Calculated properties

When HfTa₂Nb₂C₅(010) surface (C2/m) (9.0 Å thin film) is calculated with HSE06 (remark: doubtful: it includes the strain energy of another functional's geometry), the surface energy is 1.65 J/m2.
We ran PBEsol on the (10-10) surface of KRhSe2 (P-3m1) (13.2 Å film) and found that its surface energy is 0.53 J/m2.
We ran HSE06 on LaNi₂SnP(100) surface (P4/nmm) (8.5 Å thin film) (remark: doubtful: it includes the strain energy of another functional's geometry) and found that its surface energy is 1.09 J/m2.
When Ag₅Al₂(101̄1) surface (R3̄m) (10.0 Å thin film) is calculated with r2SCAN+D3(BJ)-ATM (remark: doubtful: it includes the strain energy of another functional's geometry), the surface energy is 1.19 J/m2.
We ran r2SCAN+SOC on Ti₄GeC₂Bi(112̄0) surface (P6̄m2) (4.7 Å thin film) (remark: doubtful: it includes the strain energy of another functional's geometry) and found that its surface energy is 1.82 J/m2.
When Ca₃Zn(100) surface (Pnma) (7.9 Å thin film) is calculated with PET-MAD-S 1.6 (machine-learned potential) (remark: doubtful), the surface energy is 0.57 J/m2.
We ran HISS on the (100) surface of CaPdCuGa2 (I-4m2) (4.2 Å film) (remark: doubtful: it includes the strain energy of another functional's geometry) and found that its surface energy is 0.99 J/m2.
We ran r2SCAN on Al₃AsSb₂(101̄0) surface (P6₃mc) (11.0 Å thin film) and found that its surface energy is 0.56 J/m2.